Computed values

The magnesium–carbon complex (Mg_C–C_i) in cubic C [Fd-3m, #227] (charge -2, atom: Mg with 11 C at 1.89 to 2.59 Å, part of the defect) was studied in PBEsol ΔSCF on r²SCAN geometries (remark: such values missed their lab check, which had only other elements; the frozen core may make Mg's shifts 10 to 20% too large), where its core-level Mg 2p binding-energy shift (relative to Mg on C's site at charge -2) equals 2.05 eV.
The magnesium–vacancy complex (Mg_Si–V_O) in α-quartz SiO2 [P3_221, #154] (charge -2, atom: Mg with 3 O at 1.90 Å, part of the defect) was studied in r²SCAN ΔSCF (remark: such values missed their lab check, which had only other elements; the frozen core may make Mg's shifts 10 to 20% too large), where its core-level Mg 2p binding-energy shift (relative to Mg on Si's site at charge -2) equals 0.25 eV, its initial-state part of the Mg 2p shift (relative to Mg on Si's site at charge -2) equals 0.55 eV and its final-state (screening) part of the Mg 2p shift (relative to Mg on Si's site at charge -2) equals -0.30 eV.
Within PBEsol ΔSCF on r²SCAN geometries, the carbon–magnesium complex (C_N–Mg_Si) in β-Si3N4 [P6_3/m, #176] (charge -1, on the N site with 3 Si at 1.73 Å, atom: Mg with 3 N at 1.93 to 1.94 Å and 1 C at 2.10 Å, part of the defect) (remark: such values missed their lab check, which had only other elements; the frozen core may make Mg's shifts 10 to 20% too large) is found to have a core-level Mg 2p binding-energy shift (relative to Mg on Si's site at charge -2) of 0.43 eV.
The aluminum–magnesium complex (Al_Zn–Mg_Zn) in monoclinic InGaZnO4 [P2/m, #10] (Ga and Zn ordered in rows, charge +1, atom: Mg with 5 O at 1.96 to 2.19 Å, part of the defect) was studied in r²SCAN ΔSCF (remark: such values missed their lab check, which had only other elements; the frozen core may make Mg's shifts 10 to 20% too large), where its core-level Mg 2p binding-energy shift (relative to Mg on Zn's site at charge 0) equals 0.39 eV, its initial-state part of the Mg 2p shift (relative to Mg on Zn's site at charge 0) equals 0.37 eV and its final-state (screening) part of the Mg 2p shift (relative to Mg on Zn's site at charge 0) equals 0.02 eV.
Within r²SCAN ΔSCF, the magnesium–sodium complex (Mg_Zn–Na_Zn) in B4 ZnO (charge -1, atom: Mg with 4 O at 1.91 to 1.97 Å, part of the defect) (remark: such values missed their lab check, which had only other elements; the frozen core may make Mg's shifts 10 to 20% too large) is found to have a core-level Mg 2p binding-energy shift (relative to Mg on Zn's site at charge 0) of -0.56 eV, an initial-state part of the Mg 2p shift (relative to Mg on Zn's site at charge 0) of -0.55 eV and a final-state (screening) part of the Mg 2p shift (relative to Mg on Zn's site at charge 0) of -0.01 eV.
A vacancy of Mg next to a vacancy of O in MgO [Fm-3m] (charge -2, atom: Mg with 5 O at 2.13 Å, 2.1 Å from the defect) was studied in PBEsol ΔSCF on r²SCAN geometries (remark: such values missed their lab check, which had only other elements; the frozen core may make Mg's shifts 10 to 20% too large), where its core-level Mg 2p binding-energy shift (relative to the perfect crystal) equals -1.17 eV.
Within r²SCAN ΔSCF, Mg on Si's site next to interstitial C in 4H-SiC [P63mc] (4H polytype, charge 0, on the Si site with 4 C at 1.88 to 1.89 Å and the C site with 4 Si at 1.88 to 1.90 Å, atom: Mg with 5 C at 2.03 to 2.26 Å, part of the defect) (remark: such values missed their lab check, which had only other elements; the frozen core may make Mg's shifts 10 to 20% too large) is found to have a core-level Mg 2p binding-energy shift (relative to Mg on Si's site at charge -2) of 1.39 eV, an initial-state part of the Mg 2p shift (relative to Mg on Si's site at charge -2) of 1.38 eV and a final-state (screening) part of the Mg 2p shift (relative to Mg on Si's site at charge -2) of 0.01 eV.